First-principles data

At the r2SCAN on HSE06 geometries level, K at an interstitial site paired with a C dopant on a Si site in α-quartz SiO2 (charge 0, spin 1/2, about C1 symmetry, nucleus: C with 3 O at 1.31 to 1.38 Å and 1 K at 3.04 Å, part of the defect and with the most spin) shows a Voronoi spin population of the atom of 0.671 electrons.
According to r2SCAN on HSE06 geometries, a Ru dopant on a Ti site in rutile TiO2 (charge 0, spin 1, about D2h symmetry, nucleus: Ti with 6 O at 1.91 to 1.99 Å, 3.59 Å from the atom with the most spin, mean of 4 alike) has a Voronoi spin population of the atom of 0.013 electrons.
At the DD-PBE0 on HSE06 geometries level, a Hf dopant on a Zr site paired with a Ga dopant on a Zr site in monoclinic ZrO2 (charge 0, spin 1/2, about C1 symmetry, nucleus: Hf with 7 O at 2.04 to 2.27 Å, part of the defect, 5.76 Å from the atom with the most spin) (remark: a lower, rearranged state exists) shows a Voronoi spin population of the atom of 0.000 electrons.
According to hybrid DFT (HSE06), H at an interstitial site paired with an Y dopant on a Zr site in zircon (ZrSiO4) (charge -1, spin 1/2, about C1 symmetry, nucleus: Si with 4 O at 1.59 to 1.68 Å, 3.9 Å from the atom with the most spin) (remark: this charge is never the stable one) has a Voronoi spin population of the atom of 0.002 electrons, a site-projected net spin of s character (PAW sphere) of 0.001 electrons and a local p-channel spin population (PAW-sphere projection) of 0.001 electrons.
According to DD-PBE0 on HSE06 geometries, Ca on Al's site next to Hf on Al's site in wurtzite AlN (P63mc) (charge -1, spin 1/2, about C1 symmetry, nucleus: Hf with 5 N at 2.01 to 2.89 Å, part of the defect and with the most spin) has a Voronoi spin population of the atom of 0.309 electrons.
According to hybrid DFT (HSE06), a W dopant on a Hf site paired with a C dopant on an O site in HfZrO4 (Pc) (polar orthorhombic phase, Hf and Zr in alternate (001) planes, charge -1, spin 1/2, on the O site with 1 Hf and 2 Zr at a mean 2.11 Å, about C1 symmetry, nucleus: Zr with 7 O at 2.04 to 2.24 Å, 3.41 Å from the atom with the most spin) has a Voronoi spin population of the atom of 0.006 electrons, a site-projected net spin of s character (PAW sphere) of 0.003 electrons and a d-projected spin magnetization within the atom's PAW sphere of 0.004 electrons.
According to PBEsol on HSE06 geometries, a Be dopant on a Si site in 4H-SiC (4H polytype, charge 0, spin 1, on the hexagonal site of Si, about Cs symmetry, nucleus: Si with 4 C at 1.87 to 1.89 Å, 1.87 Å from the atom with the most spin, mean of 2 alike) has a Voronoi spin population of the atom of 0.004 electrons.
According to r2SCAN on HSE06 geometries, a Zr dopant on an Al site paired with a La dopant on an Al site in α-Al2O3 (R-3c) (charge -1, spin 1, about C1 symmetry, nucleus: Zr with 6 O at 2.08 to 2.24 Å, part of the defect and with the most spin) has a Voronoi spin population of the atom of 1.088 electrons.
At the DD-PBE0 on HSE06 geometries level, Cu at an interstitial site paired with a N dopant on an O site in baddeleyite-type HfO2 (charge -1, spin 1/2, on the O site with 4 Hf at a mean 2.20 Å, about C1 symmetry, nucleus: Hf with 7 O at 2.03 to 2.29 Å, 4.3 Å from the atom with the most spin) (remark: this charge is never the stable one) shows a Voronoi spin population of the atom of 0.016 electrons.
At the hybrid DFT (HSE06) level, Tc on Ga's site in beta-Ga2O3 (C2/m) (charge +2, spin 1, on the Ga site with 6 O at a mean 2.00 Å, about C1 symmetry, nucleus: Tc with 6 O at 1.84 to 2.05 Å, part of the defect and with the most spin) shows a Voronoi spin population of the atom of 1.594 electrons, a site-projected net spin of s character (PAW sphere) of 0.007 electrons, a local p-channel spin population (PAW-sphere projection) of 0.005 electrons, a d-projected spin magnetization within the atom's PAW sphere of 1.545 electrons and a f-orbital spin population in the atom's PAW sphere of 0.002 electrons.
According to r2SCAN on HSE06 geometries, Au on a lattice site in diamond-cubic Ge (at the measured lattice, charge 0, spin 1/2, about Cs symmetry, nucleus: Ge with 4 Ge at 2.44 to 2.45 Å, 2.44 Å from the atom with the most spin, mean of 2 alike) (remark: sensitive to the k-mesh) has a Voronoi spin population of the atom of 0.037 electrons.
According to hybrid DFT (HSE06), Se on Si's site next to interstitial O in diamond cubic Si (Fd-3m) (charge +1, spin 1/2, about Cs symmetry, nucleus: Si with 4 Si at 2.35 to 2.37 Å, 5.82 Å from the atom with the most spin, mean of 2 alike) (remark: probably depends on the cell's size) has a Voronoi spin population of the atom of 0.007 electrons, a site-projected net spin of s character (PAW sphere) of 0.002 electrons and a local p-channel spin population (PAW-sphere projection) of 0.002 electrons.
At the DD-PBE0 on HSE06 geometries level, an Y vacancy paired with a N dopant on an O site in cubic Y2O3 (Ia-3) (charge -1, spin 1/2, on the Y site with 6 O at a mean 2.28 Å, about C1 symmetry, nucleus: Y with 6 O at 2.22 to 2.37 Å, 3.31 Å from the atom with the most spin) (remark: this charge is never the stable one) shows a Voronoi spin population of the atom of 0.003 electrons.
According to PBEsol on HSE06 geometries, a Co dopant on a Sn site in cassiterite (SnO2) (charge 0, spin 1/2, about D2h symmetry, nucleus: Co with 6 O at 1.91 to 1.93 Å, part of the defect and with the most spin) has a Voronoi spin population of the atom of 0.757 electrons.
According to r2SCAN on HSE06 geometries, a Ti dopant on a Hf site paired with an Al dopant on a Si site in hafnon (HfSiO4) (charge +1, spin 1, about C1 symmetry, nucleus: Ti with 8 O at 1.94 to 2.35 Å, part of the defect, 4.49 Å from the atom with the most spin) has a Voronoi spin population of the atom of -0.034 electrons.
At the r2SCAN on HSE06 geometries level, interstitial Ta in zinc-blende GaAs (F-43m) (charge +1, spin 1, about C3v symmetry, nucleus: Ga with 4 As at 2.39 to 2.61 Å and 1 Ta at 2.52 Å, 2.52 Å from the atom with the most spin) shows a Voronoi spin population of the atom of 0.002 electrons.
At the r2SCAN on HSE06 geometries level, Li on C's site in C (Fd-3m) (charge -2, spin 1/2, about C3v symmetry, nucleus: C with 4 C at 1.53 to 1.55 Å, 2.4 Å from the atom with the most spin, mean of 3 alike) shows a Voronoi spin population of the atom of 0.031 electrons.
At the hybrid DFT (HSE06) level, a Cr dopant on a La site in hexagonal La2O3 (charge -2, spin 5/2, about C1 symmetry, nucleus: Cr with 2 O at 2.03 Å, part of the defect and with the most spin) (remark: this charge is never the stable one; the ground state is unsure) shows a Voronoi spin population of the atom of 4.438 electrons, a site-projected net spin of s character (PAW sphere) of 0.094 electrons, a local p-channel spin population (PAW-sphere projection) of 0.030 electrons and a d-projected spin magnetization within the atom's PAW sphere of 3.981 electrons.
According to PBEsol on HSE06 geometries, Hf on Si's site next to P on Si's site in β-Si3N4 (P63/m) (charge 0, spin 1/2, about C1 symmetry, nucleus: Si with 4 N at 1.72 to 1.78 Å, 2.88 Å from the atom with the most spin) (remark: this charge is never the stable one) has a Voronoi spin population of the atom of 0.140 electrons.
At the hybrid DFT (HSE06) level, an Y dopant on a Si site in zincblende SiGe (an ordered alloy, charge 0, spin 1/2, about Cs symmetry, nucleus: Y with 4 Ge at 2.73 to 2.82 Å and 1 Si at 3.33 Å, part of the defect, 2.82 Å from the atom with the most spin) (remark: sensitive to the k-mesh) shows a Voronoi spin population of the atom of 0.084 electrons, a site-projected net spin of s character (PAW sphere) of 0.001 electrons, a local p-channel spin population (PAW-sphere projection) of 0.039 electrons, a d-projected spin magnetization within the atom's PAW sphere of 0.054 electrons and a f-orbital spin population in the atom's PAW sphere of 0.001 electrons.
According to r2SCAN on HSE06 geometries, interstitial Ir in wurtzite GaN (P63mc) (charge +2, spin 1/2, about Cs symmetry, nucleus: N with 1 Ir at 1.74 Å and 2 Ga at 1.90 to 2.12 Å, 1.74 Å from the atom with the most spin) (remark: this charge is never the stable one) has a Voronoi spin population of the atom of 0.307 electrons.
At the r2SCAN on HSE06 geometries level, a Ge dopant on a P site in zincblende InP (F-43m) (charge 0, spin 1/2, about C1 symmetry, nucleus: P with 4 In at 2.56 to 2.58 Å, 4.19 Å from the atom with the most spin) (remark: sensitive to the k-mesh) shows a Voronoi spin population of the atom of 0.068 electrons.